silicon-I, Fe$_\text{Si}$, charge -1, spin 5/2, about Td symmetry, nucleus: Si with 4 Si at 2.35 to 2.36 Å, 7.7 Å from the atom with the most spin, mean of 12 alike; HSE06 hybrid DFT; spin-up minus spin-down electron count in the atom's Voronoi cell 0.007 electrons; PAW-sphere s spin population of the atom 0.001 electrons; atomic p spin population ρ$_p$ (PAW sphere) 0.003 electrons
PH$_3$ adsorbed on the clean AlN(10-10) surface, intact molecule, surface coverage 1.08 nm^-2; r²SCAN+rVV10; E$_{def}$,surf 0.15 eV; adsorbate preparation energy 0.10 eV; interaction energy of the deformed adsorbate and surface -1.38 eV; E$_{ads}$,nl (nonlocal dispersion part of the adsorption energy) -0.18 eV; change in zero-point energy upon adsorption 0.10 eV; highest harmonic ν̃ of the adsorbate 2493 cm-1
clean (110) surface of NiAl, intact adsorbed Zr(NMe2)4, coverage 1.08 × 10¹⁴ cm⁻²; r²SCAN on r²SCAN+rVV10 geometries; Φ_(surface+adsorbate) 3.36 eV
amorphous gallium-zinc oxide (5:1 Ga:Zn), Ga atom (bonded to 4 O; 3.87 Å from the defect) at an O vacancy holding one H (charge +1; as H on metal; the missing O was bonded to 3 Ga; nearest metals Ga at 1.7 Å, Ga at 1.8 Å, Ga at 2.2 Å, Ga at 3.5 Å and Ga at 3.5 Å); r2SCAN meta-GGA (remark: such values missed their lab check; a learned potential made the glass); C_Q (e²qQ/h) of ⁷¹Ga 23.6 MHz; asymmetry parameter η of the electric field gradient tensor 0.58
ZnInGaO$_4$ (indium gallium zinc oxide) (space group #160), As$_\text{i}$; HSE06 hybrid DFT (remark: this charge state isn't settled); As–O nearest-neighbour bond length for charge +3 1.80 Å; As–O nearest-neighbour bond length for charge +1 1.82 Å
gaseous WCl5(NHMe), name: pentachloro(methylamido)tungsten; ωB97M-V without VV10//ωB97X-D3(BJ) (remark: not checked against measurements); α$_{iso}$ (static, electronic) 22.4 Å³
Zn/Ti co-substituted wurtzite GaN with cation-site fractions of 16.7% Zn and 16.7% Ti, film orientation (0001), -2% biaxial strain, Ga$_{32}$Zn$_8$Ti$_8$N$_{48}$ simulation cell, one quasi-random structure; DFT (PBEsol) (remark: the same calculation in HSE06 missed its lab check); calculated electronic band gap (counting any defect levels) 1.19 eV
amorphous indium-zinc oxide (1:3 In:Zn), O atom (bonded to 2 In and 2 Zn; 3.96 Å from the defect) at an O vacancy (charge 0; the missing O was bonded to 2 In and 2 Zn; nearest metals In at 1.7 Å, Zn at 2.3 Å, In at 2.5 Å, Zn at 2.6 Å and Zn at 3.1 Å); r2SCAN meta-GGA (remark: such values missed their lab check; a learned potential made the glass; it may ionize in a larger cell; includes a lasting rearrangement of the glass); oxygen-17 quadrupolar coupling C_Q -2.24 MHz; asymmetry parameter η of the electric field gradient tensor 0.32
bare Cu(111) vs. methylated a-SiO$_2$ as a SiOCH model (2.8 nm⁻² Si-CH$_3$, 1.4 nm⁻² OH), initial uptake of RuO4 after the inhibitor butylphosphonic acid (100 Pa; a layer with a one-molecule gap in each cell wherever it stays, which leaves SiOCH with none), partial pressure of the precursor: 10 Pa; transition-state theory on optB88-vdW//r²SCAN+rVV10 (no better than guessing on published processes) (remark: r2SCAN+rVV10 missed its lab check on sticking probabilities; first steps on ideal surfaces, not a film's selectivity; one patch of a glass that a learned potential made; the slab may have a lower form; this approach missed its lab check on selectivity; uptake on Cu(111) is rough; uptake on SiOCH may be too low); log10[uptake rate on Cu(111) / uptake rate on SiOCH] at 150 °C 7.3; log10[uptake rate on Cu(111) / uptake rate on SiOCH] at 250 °C 5.8
gas-phase dissociative electron attachment e⁻ + GeCp(OH) → Ge(OH) + Cp⁻; ωB97M-V//ωB97X-D3(BJ) (remark: not checked against measurements); thermochemical threshold E$_{th}$(0 K) 0.99 eV
amorphous SiO$_2$ surface with an OH density of 4.1 nm⁻², reaction O-H* + AsH3 → O-AsH2* + H2, supercell area of 1.45 nm²; HSE06-D3(BJ)//r²SCAN+rVV10 (remark: not checked against measurements; one patch of a glass that a learned potential made; the slab has a lower form); ΔE, separated reactants → adsorbed products 0.20 eV; reaction energy from the separated reactants to the separated products 0.31 eV; reaction energy for desorption of the gaseous product 0.11 eV
gas-phase reaction ZrMe4 → ZrMe3 + Me; r²SCAN-D4//PBE0-D3(BJ) (remark: not checked against measurements); bond dissociation enthalpy (BDE) at 298 K 292.3 kJ mol⁻¹